Crystal	Symmetry	Case	Method	Remark	Result
Ru interstitial in amorphous SiBCN with an H content of 8%	-	charge state +1, EF at midgap, averaged over the lowest-energy site of each cell	PBEsol on r2SCAN geometries	not checked against measurements; the glass is a bond-switching model; the guest binds to a flaw of the glass in some cells; charge or spin leaves the guest in some cells; the glass settled further in some cells	formation energy with μ_Ru = E(bulk Ru) 1.46 eV; dissolution energy with respect to a free Ru atom -6.31 eV
RuSi	Pm-3m	C bound to the Ru vacancy, C adjacent to 2 Si and 3 Ru, E_f(vacancy) included, reference states: C(diamond) for the solute, pure Ru for the removed atom	PBEsol on rescaled r2SCAN geometries	not checked against measurements	E_sol (no ZPE) 4.59 eV
TiAl3	I4/mmm	Si substitutional on Al (SiAl), lowest-energy inequivalent site	PBEsol on r2SCAN geometries	not checked against measurements	heat of solution of silicon (references: bulk Si and bulk Al) -0.39 eV
WC	P-6m2	Co on W's site	RPBE on r2SCAN geometries	not checked against measurements	heat of solution of cobalt (references: bulk Co and bulk W) 2.61 eV